Computed values

[PBE0] SnO2 (space group Pnma, orthorhombic), no spin: calculated band-gap energy = 4.09 eV [measured: SnO2 (rutile, P42/mnm): band gap = 3.5 eV]